Computed values

| formula | space group | theory | absorption of a small sphere in water (400 to 700 nm) [μm²/μm³] | absorption of a small sphere in water (700 to 1350 nm) [μm²/μm³] |
|---|---|---|---|---|
| BaPdPt | Imma | r2SCAN meta-GGA | 16 | 3.4 |